α-cristobalite SiO2(101) with 4.9 NH2 per nm², etch step (*O)2Si(OH)2 + H2O(g) + H2O(g) → (*O)Si(OH)3 + *OH + H2O(g) (H2O breaking the Si-O back bond, with a second H2O as the proton's relay; once the site has reacted with 1 H2O), supercell cross-section 1.63 nm²
functional: HSE06-D3(BJ)//r2SCAN+rVV10
remark: not checked against measurements; the surface is metastable, as it has a lower form
co-adsorption energy of both molecules before reaction (negative if bound): -1.07 eV
reaction energy (from the separated reactants to the separated products): 0.15 eV
reaction energy (from the separated reactants to the separated products, at the best site found): -0.24 eV
reaction energy (from the separated reactants to the adsorbed products, before desorption): -0.57 eV

β-phase Si3N4 (0001) surface functionalized with OH at 6.0 groups/nm² and NH at 6.0 groups/nm², etch step (*N)SiF3 + HF(g) + HF(g) → *NH + HF(g) + SiF4(g) (HF breaking the last Si-N back bond, with a second HF as the proton's relay; once the site has reacted with 2 HF), supercell cross-section 1.50 nm²
functional: HSE06-D3(BJ)//r2SCAN+rVV10
remark: not checked against measurements; the adsorbed state has already changed a bond; the surface is metastable, as it has a lower form
co-adsorption energy of both molecules before reaction (negative if bound): -1.05 eV